First-principles data

We ran PET-MAD-S 1.6 (machine-learned potential) on HfS2 (Fd-3m) and found that its compression modulus is 47 GPa. Measurements on HfS2 (P-3m1) find a bulk modulus of 31.9 GPa.

We ran r²SCAN on ordered Mg0.5Cd0.5O (P3m1) and found that its compression modulus is 111 GPa.

We ran MACE-MPA-0+D3(BJ) (machine-learned potential) on LaScNb2O8 (C2) and found that its compression modulus is 142 GPa.

When Sc2AlN3 (P-3m1) is calculated with optB86b-vdW, the compression modulus is 221 GPa.

When In2AsSb (P-4m2) is calculated with PET-OMAD-S (machine-learned potential), the compression modulus is 45 GPa.

We ran MACE-MPA-0 (machine-learned potential) on ZrCrN2 (P4/mmm) and found that its compression modulus is 218 GPa.

When MgPd (Pm-3m) (with the lattice vectors of MgAu) is calculated with PET-MAD-S 1.6 (machine-learned potential), the compression modulus is 55 GPa.

We ran GGA-PBEsol on TeSnO4 (Cmmm) and found that its compression modulus is 172 GPa.